First-principles data

crystal & case & method & remark & transition level above valence band of amorphous La2O3 (+2/-1) [eV] \\
\hline
a-La$_{2}$O$_{3}$/a-HfO$_{2}$ interface with a nearby oxygen vacancy & 4-coordinated site (all La) in amorphous La$_{2}$O$_{3}$, 5.7 Å away from interface 1 & HISS & one site in one model; the glass itself may hold the carrier; the defect moves or rebonds away from this site; not converged with the cell's size; a lower structure may be missing; the same calculation in HSE06 missed its lab check & 4.64 \\